| Compound | Space group | Case | Method | Remark | Result | measured |
|---|---|---|---|---|---|---|
| cubic Li₅AsO | F-43m, No. 216 | - | PBE+D3(BJ) | - | hole mass (harmonic mean over directions) 0.201 m_e | - |
| zincblende gallium arsenide | - | - | SCAN | - | hole mass (harmonic mean over directions) 0.089 m_e | hole mass = 0.45 m_e (zincblende) |
| rhombohedral yttrium scandium indium nitride (Y₂Sc₂InN₅) | R3m, No. 160 | - | GGA-PBEsol | - | hole mass (harmonic mean over directions) 0.411 m_e | - |
| tetragonal indium gallium telluride (In₃GaTe₄) | I422, No. 97 | +3% equibiaxial strain in (001) | GGA-PBEsol | doubtful: the gap is so narrow that the bands may be inverted | hole mass (harmonic mean over directions) 0.396 m_e | - |
| orthorhombic barium hafnium titanium oxide (Ba₃HfTi₂O₉) | Amm2, No. 38 | - | GGA-PBEsol | doubtful | hole mass (harmonic mean over directions) 1.387 m_e | - |
| monoclinic Sc₄In₂GaAlN₈ | Cm, No. 8 | - | DFT-LDA | doubtful | hole mass (harmonic mean over directions) 0.575 m_e | - |
| Ge₂PBr | - | 2D slab, -2.4% uniaxial strain along the shortest lattice vector | DFT-LDA | doubtful | hole mass (harmonic mean over directions) 0.561 m_e | - |
| monoclinic Sn₂Ge₂SSe₃ | Pm, No. 6 | shear strain of +3.6% between the [010] and [001] directions | rev-vdW-DF2 | - | hole mass (harmonic mean over directions) 0.361 m_e; energy relative to the unstrained cell 1.217 meV/atom; shear stress 0.441 GPa | - |